Simulation summary

crystal	case	method	result
gaseous ZrCl3⁺	singlet, cation of: zirconium trichloride	ωB97X-D3(BJ)	Hirshfeld charge on Zr 1.05 e; Hirshfeld charge on each Cl atom -0.02 e
gaseous ZrF4(thf)⁺	doublet, in loosely held pieces, cation of: tetrafluoro(tetrahydrofuran)zirconium	ωB97X-D3(BJ)	Hirshfeld charge on Zr 1.08 e; minimum Hirshfeld atomic charge q(F) -0.27 e; most positive F net atomic charge by Hirshfeld partitioning -0.24 e; Hirshfeld spin density on Zr 0.00; spin population (Hirshfeld) of each fluorine atom 0.00